Computed values

Crystal  System  Theory  Remark  Silicon 2p3/2 ionisation energy referred to the adsorbate-free surface's vacuum level after calibration against a single measured line [eV]  ΔBE(Si 2p3/2) vs. the substrate peak [eV]  Initial-state term of ΔE$_B$(Si 2p3/2) relative to the substrate line [eV]  Final-state relaxation term in BE(Si 2p3/2) − BE(substrate Si 2p3/2) [eV]
pristine p(2×2)-reconstructed Si(100) with buckled dimers  surface Si atom (bonded to 3 Si, and to C of the adsorbate; 0.3 Å below the adsorbate-free surface's top heavy atom) beside reacted Si(OEt)4 (split into C6H15O3Si (on Si) and C2H5O (on Si)), areal coverage of 0.85 per square nanometer  r²SCAN ΔSCF on r²SCAN+rVV10 geometries  its lab check passed, but had no case like this; other products may be lower  104.64  0.40  0.22  0.18